Computed values

Formula & Space group & System & Theory & Remark & Result \\
\hline
orthorhombic Cs1 Cu1 Se3 U1 & Cmcm & neutral Cu on the U site (CuU), 36-atom cell, chemical potentials of the pure elements & SevenNet-l3i5 (machine-learned potential) & - & formation energy E$_f$ 3.22 eV \\
orthorhombic Ge2 Hf2 Nb1 Ta1 (001) & Immm & slab thickness = 7.3 Å & GGA-PBEsol & - & work function Φ 3.37 eV \\
double perovskite Y$_2$CoMnO$_6$ (010) & - & slab thickness = 11.1 Å & HSE06 hybrid DFT & - & net magnetic moment μ 0.60 Bohr magnetons per atom \\
Co2Ge3O8 & C2/m & (100) surface, 9.5 Å film & GGA-PBEsol & - & work function Φ 4.79 eV \\
monoclinic Al4 As3 In1 Sb2 & C2 & - & HSE06 hybrid DFT & - & mean atomic volume 26.2 Å³/atom \\
tetragonal Ba2 Cu1 H6 & I4/mmm & - & r2SCAN meta-GGA & - & cell length a 4.023 angstrom; unit cell dimension c 14.86 angstrom; density 4.754 g/cm^3; mean nearest-neighbor separation 2.119 angstrom; average distance d$_{avg}$ from Cu to the 2 nearest atoms 1.562 angstrom \\
Co2P2O7 & P21/c & (010) surface, 14.5 Å film & HSE06 hybrid DFT & not the ground state & surface energy γ 0.55 J m⁻² \\
cubic Hf2 Ir1 Mn1 & Fm-3m & Ir-site Ni (NiIr), 1 of 8 replaced & mBEEF & doubtful: it includes the strain energy of another functional's geometry & substitution energy E$_{sub}$ 1.48 eV \\
rhombohedral Ga1 Rh4 Sc3 & R-3m & neutral Ga-site vacancy (VGa), 32 atoms/cell & r2SCAN meta-GGA & - & mean outward relaxation of the nearest neighbours around the defect 0.048 angstrom; maximum host-atom displacement 0.058 angstrom \\
SrAg2Zn & R-3m & (11-20) surface, 6.8 Å film & r2SCAN+SOC & - & DOS within ~0.2 eV of E$_F$ 0.455 states/eV per atom \\
monoclinic Br1 H1 In1 (010) & C2/m & slab thickness = 13.1 Å & DFT-LDA & - & theoretical lowest direct bandgap 2.147 eV \\
rhombohedral Cd1 In1 P1 Se1 (11-20) & R3m & slab thickness = 6.3 Å & vdW-DF & - & theoretical band-gap energy 1.33 eV \\